Task: estimate the GGA-PBEsol result for the band of the Si-H stretch of SiH bonded to three Si (one mode per cell) at the reacting site after the step PH3(g) → PH2* + H* (at two neighbouring top atoms (bare Si and bare Si)) on otherwise H-terminated Si(111) (computational cell 1.2 nm² in area) (remark: not checked against measurements; the product may have lower forms).
Answer: infrared intensity I⊥ (per cell, field perpendicular to the surface plane) 7.8 km/mol